Simulation summary

Task: estimate the TM result for a neutral Sr vacancy (site 2 of 2) in Sr3Ta2TiO9 in P-3m1 (30-atom cell, from the pure elements) (remark: doubtful: it includes the strain energy of another functional's geometry).
Answer: E_form 2.5 eV